formula  space group  system  method  calculated band gap Eg [eV]
Ni2Co3In3  P-62m  on the lattice of Pd2Co3In3  GGA-PBEsol  0.0